Computed values

- B4MoNb2Ti3 (Amm2): DFT (r2SCAN) volume 11.8 Å^3/atom
- Ca7O48Pt24Sb (Cmmm), spin-restricted: DFT (r2SCAN) D_calc 10.16 g/cm^3, cohesive energy E_c 4.79 eV/atom, total density of states (TDOS) at E_F 0.144 per eV per atom
- GeO (P212121), interstitial Al: the study of a defect (r2SCAN, against HSE06's band edges) formation energy of the defect with the Fermi level at mid-gap, under growth conditions that favour it 4.62 eV, ΔE_f of the interstitial (E_F at mid-gap, μ of the pure element) 0.39 eV
- Co3Ir5 (C2/c): DFT (r2SCAN) maximum on-site magnetic moment 2.07 μ_B, saturation magnetic polarisation J_s 0.83 T, absolute DOS spin polarization at E_F 12 %, FM stabilisation energy against the most favourable competing order 28 meV per magnetic atom
- BaGe2P2(101) (P42mc): r2SCAN+rVV10 (remark: may be polar) E_surf 0.85 J m-2
- GdZnIn (P63/mmc), (11-24) surface: DFT (r2SCAN) E_surf 1.08 J m-2
- OSiZr3(130) (Cmcm): DFT-PBEsol WF 3.67 eV
- 1T-TaTe2 (P-3m1): r2SCAN+rVV10 heat of formation -0.38 eV/atom
- Ca7Hf12O32Sn (Cm): G₀W₀@r2SCAN, before the exciton theoretical G0W0 band gap without excitonic effects 4.94 eV
- aluminate sodalite Al6Ca4O12S(411): DFT (r2SCAN) (remark: may be polar) E_surf 1.57 J m-2
- LiPt7 (Fm-3m): DFT (LDA) theoretical energy band gap 0.00 eV
- Sb10Se3 (R-3m): r2SCAN+D4 shear modulus G 23 GPa, Young's modulus 57 GPa
- InAsTe3 (R3m): the study of doping limits (r2SCAN+rVV10, against HSE06's band edges) n-type doping limit below the conduction band minimum 0.329 eV
- Cu2HfK2Se4 (C2/m): DFT (r2SCAN) theoretical energy band gap 0.10 eV
- AsCu4KS4 (P21), neutral Cu monovacancy: DFT (r2SCAN) vacancy-induced change in total magnetic moment 0.00 μ_B
- Nd3O7Sb(110) (Cmcm): DFT (r2SCAN) (remark: may be polar) E_surf 1.67 J m-2